* triclinic PbAu2Br4 (P-1, triclinic): HSE06 with spin-orbit coupling HSE06 band gap including spin-orbit coupling 1.42 eV, spin splitting at the top of the valence band with the HSE06 hybrid functional 0.000 meV, αR (VBM, HSE06) 0.00 eV Å, HSE06 spin splitting at the conduction band minimum 0.000 meV, HSE06 Rashba coefficient αR at the CBM 0.00 eV Å, valley splitting energy at the top of the valence band with the HSE06 hybrid functional 0.000 meV
* tetragonal Tl2MgSnTe4 (I-42m, tetragonal): HSE06 with spin-orbit coupling HSE06 band gap including spin-orbit coupling 0.79 eV, spin splitting at the top of the valence band with the HSE06 hybrid functional 0.000 meV, αR (VBM, HSE06) 0.04 eV Å, HSE06 spin splitting at the conduction band minimum 3 meV, valley splitting energy at the top of the valence band with the HSE06 hybrid functional 0.000 meV, direct–fundamental bandgap difference ΔEg in HSE06 with SOC 0.02 eV
* cubic Na2InSb (Fm-3m, cubic): HSE06 with spin-orbit coupling HSE06 band gap including spin-orbit coupling 0.12 eV, spin splitting at the top of the valence band with the HSE06 hybrid functional 0.000 meV, αR (VBM, HSE06) 0.00 eV Å, HSE06 spin splitting at the conduction band minimum 0.000 meV, HSE06 Rashba coefficient αR at the CBM 0.00 eV Å, valley splitting energy at the top of the valence band with the HSE06 hybrid functional 0.000 meV
* rocksalt KBr: HSE06 with spin-orbit coupling HSE06 band gap including spin-orbit coupling 5.50 eV, split-off energy Δ0 at the valence-band maximum in HSE06 0.529 eV, spin splitting at the top of the valence band with the HSE06 hybrid functional 0.000 meV, αR (VBM, HSE06) 0.00 eV Å, HSE06 spin splitting at the conduction band minimum 0.000 meV, HSE06 Rashba coefficient αR at the CBM 0.00 eV Å [experimental value: band gap = 7.5 eV (NaCl structure, approximate value)]